{"formula": "triclinic LiTaNF3", "sg": "No. 1", "xc": "r²SCAN+D4", "magnetic moment per atom [μ_B/atom]": 0.00}